Computed values

compound  space group  theory  elastic Debye temperature [K]  measured
wurtzite GaN  P63mc  GGA-PBEsol  619.0  Debye temperature 600 K (298 K)
K2IBr  P4/mmm  r²SCAN  155.4  -